First-principles data

| Compound | Case | Method | Remark | Hirshfeld-partitioned spin magnetization on Ga [Bohr magnetons] | Total magnetic moment [Bohr magnetons] |
|---|---|---|---|---|---|
| single gallium adatom on suspended monolayer HfS2 (1T polytype) without defects | relaxed adsorption geometry | r²SCAN+rVV10 | the spin state depends on the k-mesh | 0.00 | 1 |